Ga7ReB8F32 (No. 1) / HSEsol (remark: the magnetic order is undecided) / net moment: 0.12 μB/atom
ZrNBr (R-3m) / r2SCAN+rVV10 / energy of formation: -1.94 eV/atom
PtSi29N40 (No. 1) / DFT (r2SCAN) / shear modulus: 121 GPa / Young's modulus: 311 GPa
RuIn3 (P42/mnm) / hybrid DFT (HSE06) / theoretical least direct gap: 1.08 eV / theoretical band gap with spin-orbit coupling: 0.56 eV
PrB2O4Cl (No. 2) / HSE06 with spin-orbit coupling where it matters, at 300 K (remark: without spin-orbit coupling) / density-of-states mass of the holes in HSE06: 6.69 mₑ
Rh6VTi5(1 0 0) slab (No. 123) / DFT (r2SCAN) / surface energy: 2.10 J/m2
CoNbGe (No. 62) / DFT (r2SCAN) / shear modulus: 107 GPa / Young's modulus: 271 GPa
VCs2Se3 (No. 63) / hybrid DFT (HSE06) / theoretical band gap: 1.39 eV
brannerite-type CdV2O6 (C2/m) / r2SCAN+rVV10 / bulk modulus: 107 GPa
Ti4Y3ErSi2O18 (No. 4) / DFT (r2SCAN) / volume: 11.8 Å³/atom
CoMo4Ta5 (No. 123) / DFT (r2SCAN) (remark: the magnetic order is undecided) / net moment: 0.12 μB/atom
Sc2MgS4 thiospinel(1 0 0) slab, atoms: as cut / r2SCAN+rVV10 / semilocal ionisation energy: 4.65 eV / semilocal electron affinity: 2.69 eV